Simulation summary

Crystal; System; Theory; Remark; Result
beta-Si3N4 (0001) surface, 6.0 NH2/nm² + 6.0 NH/nm²; "reaction N-SiH2Cl* + H → N-SiH2* + HCl (ligand's removal by a hydrogen atom; following N-H* + SiH2Cl2 → N-SiH2Cl* + HCl; the grafted Si is bonded to one NH of the surface), 1.50 nm² cell"; r²SCAN+rVV10; -; "Bader atomic charge Q(Si) of the reacting atom in the transition-state structure 2.52 e; Bader atomic charge Q(Cl) of the reacting atom in the transition-state structure -0.47 e; Bader atomic charge Q(H) of the reacting atom in the transition-state structure 0.09 e"
bare, siloxane-bridged (0001) surface of α-quartz SiO2; reaction GaMe3 → GaMe2* + Me* (dissociative adsorption), 1.44 nm² cell; r²SCAN+rVV10; charges from the smooth valence density; "effective Bader charge at the TS geometry of the Si atom taking part in the reaction 3.12 e; effective Bader charge at the TS geometry of the O atom taking part in the reaction -1.51 e; effective Bader charge at the TS geometry of the Ga atom taking part in the reaction 1.39 e; effective Bader charge at the TS geometry of the C atom taking part in the reaction -0.71 e"
monoclinic HfO2(-111) hydroxylated to 2.3 terminal OH/nm² and 2.3 bridging OH/nm²; "reaction O-SiH(NMe2)2* + H2O → O-SiH(NMe2)(OH)* + HNMe2 (co-reactant's ligand exchange; following O-H* + SiH(NMe2)3 → O-SiH(NMe2)2* + HNMe2; the grafted Si is bonded to one O of the surface), 1.31 nm² cell"; r²SCAN+rVV10; charges from the smooth valence density; "effective Bader charge at the TS geometry of the Si atom taking part in the reaction 3.04 e; effective Bader charge at the TS geometry of the N atom taking part in the reaction -1.42 e; effective Bader charge at the TS geometry of the O atom taking part in the reaction -1.34 e; effective Bader charge at the TS geometry of the H atom taking part in the reaction 0.58 e"